crystal & space group & system & method & remark & result & lab value \\
\hline
orthorhombic B₄Mo₃ & Immm & on the lattice of Cr3B4 & WC & - & average DOS within approximately ±0.2 eV of the Fermi level 0.336 states/eV per atom & - \\
C28H22O2S4 & P21/c & at 2 GPa & HSE06+D3(BJ) & - & computed VBM–CBM gap 1.67 eV & - \\
Al7PAs2Sb4 & R3m & at 6 GPa & evGW0@PBEsol & - & computed minimum direct band gap 1.322 eV & - \\
BaZn2Al & Cmcm & - & r²SCAN & doubtful: it includes the strain energy of another functional's geometry & enthalpy of formation -0.22 eV/atom & - \\
tetragonal Na₂O₄SbTl & I4̄2m & - & r²SCAN & - & atomic volume 16.7 A^3/atom & - \\
monoclinic Se₂Te & P2₁ & - & LDA & doubtful: it includes the strain energy of another functional's geometry & enthalpy of formation 0.11 eV/atom & - \\
hexagonal CRuTi₂ & P6₃/mmc & - & HSE & - & elastic modulus C33 387.6 GPa; elastic modulus C44 33.92 GPa; Hill-averaged Poisson ratio 0.350; longitudinal sound speed in the polycrystalline material 6.871 km/s; transverse wave speed cT in a polycrystalline solid 3.304 km/s; ΘD (elastic) 477.7 K & - \\
orthorhombic Co₂Cu₃Pd₂ & Imm2 & - & HSE & doubtful: it includes the strain energy of another functional's geometry & enthalpy of formation -0.13 eV/atom & - \\
beta-ZrSi & Cmcm & - & OFR2 & - & computed VBM–CBM gap 0.00 eV & ZrSi (B27, Pnma): band gap = 0 eV (metallic, no gap) \\
cubic AgRh₇ & Fm3̄m & - & GGA-PBEsol & - & average DOS within approximately ±0.2 eV of the Fermi level 1.563 states/eV per atom; GH 131.0 GPa; VRH Young's modulus 337.6 GPa; elastic modulus C11 385.9 GPa; elastic modulus C12 206.3 GPa; elastic modulus C44 168.8 GPa & - \\
orthorhombic PdSn₃ & Cmce & +1% biaxial strain in the (100) plane & PET-OMat-S (machine-learned potential) & - & E_strained − E_unstrained 1.775 meV/atom; average in-plane normal stress (+ tensile, − compressive) 1.142 GPa & - \\
triclinic Br₂CuFeI₂ & P1 & -1% biaxial strain in the (010) plane & SCAN0 & - & maximum atom-resolved spin moment 3.976 μ_B & - \\
trigonal C₅Mo₂Si₂Ti & P3m1 & - & GGA-PBEsol & - & average DOS within approximately ±0.2 eV of the Fermi level 0.433 states/eV per atom & - \\
rhombohedral Al₂N₈Sc₃Y₃ & R3m & - & BEEF-vdW & - & computed minimum direct band gap 0.985 eV & - \\
RuIrO4 & Cmmm & +3% uniaxial strain along [010] & r²SCAN & - & longest Ru bond length in the first coordination shell 1.989 Å; average Poisson strain -0.502 % & - \\
monoclinic GeSSe₉Zr₄ & Cm & - & PET-OMat-S (machine-learned potential) & doubtful: it includes the strain energy of another functional's geometry & enthalpy of formation -1.09 eV/atom & - \\